Task: estimate the GFN1-xTB (tight binding) result for rhombohedral AlGa2BP4 (R3m, #160) ((11-20) plane strained biaxially by -2.25%, remaining dimensions unchanged).
Answer: energy difference ΔE with respect to the unstrained lattice 13.35 meV atom⁻¹ and average in-plane stress (tensile positive) -5.113 GPa

Q: What does DFT-PBEsol give for monoclinic ZrCaGeO5 (C2/c, #15) (+1.6% (001) biaxial strain)?
A: The energy difference ΔE with respect to the unstrained lattice is 4.079 meV atom⁻¹ and the average in-plane stress (tensile positive) is 3.005 GPa.